We ran r2SCAN+rVV10 with HSE06 band edges on a Sb_Sn center in Zn2SnSe4 (I-4, #82) and found that its unpaired electrons (charge +1) is 0.00, its unpaired electrons (charge 0) is 1 and its unpaired electrons (charge -1) is 0.00. We ran r2SCAN with HSE06 band edges on a Ta_Sr center in SrTaF7 (P21/m, #11) (remark: further charges may be stable) and found that its unpaired electrons (charge +3) is 0.00, its unpaired electrons (charge +2) is 1 and its unpaired electrons (charge +1) is 2. When F on O's site in KLi4NbO5 (P-1) (site 2i at 0.47 0.16 0.78) is calculated with r2SCAN with HSE06 band edges, the unpaired electrons (charge +1) is 0.00 and the unpaired electrons (charge 0) is 1. We ran r2SCAN with HSE06 band edges on a C_N center in Ba2Si5N8 (Pmn21, #31) (site 2a: 0 0.58 0.1) (remark: further charges may be stable) and found that its unpaired electrons (charge 0) is 1 and its unpaired electrons (charge -1) is 0.00. When a N_O center in AgCoO2 (P63/mmc, #194) (Wyckoff position 4f (1/3, 2/3, 0.16)) is calculated with r2SCAN with HSE06 band edges (remark: further charges may be stable), the unpaired electrons (charge 0) is 1 and the unpaired electrons (charge -1) is 0.00. We ran r2SCAN with HSE06 band edges on a H_i center in ceria (CeO2) and found that its unpaired electrons (charge +1) is 0.00, its unpaired electrons (charge 0) is 1 and its unpaired electrons (charge -1) is 0.00. We ran r2SCAN with HSE06 band edges on a Fe_Y center in YAG (Y3Al5O12) (Ia-3d, #230) (remark: further charges may be stable) and found that its unpaired electrons (charge +1) is 4, its unpaired electrons (charge 0) is 5 and its unpaired electrons (charge -1) is 4. We ran r2SCAN with HSE06 band edges on a H_i center in B-Nb2O5 (C2/c, #15) (remark: further charges may be stable) and found that its unpaired electrons (charge +1) is 0.00 and its unpaired electrons (charge 0) is 1.